First-principles data

RbTaO$_3$ (R$\bar{3}$) by DFT-r2SCAN => frequency of the lowest Γ-point optical mode (negative values denote imaginary frequencies) 82.79 1/cm